Cu in Fm-3m, randomly placed Co atoms on Cu sites, 2.9 per 100 lattice sites, begun with parallel moments | DFT-PBEsol (remark: a cell was relaxed with other moments than it ended with) | density: 9.35 g/cm³ | volume change from the perfect crystal with as many sites (uncertain by 0.5 points or more): 0.0 %
orthorhombic Si2Ti in Fddd, no. 70, tin atoms randomly occupying silicon lattice sites, 11.9 defects per 100 lattice sites, i.e. 18% of the Si sublattice | DFT-PBEsol | density: 5.03 g/cm³ | volume change from the perfect crystal with as many sites (uncertain by 0.5 points or more): 8.9 %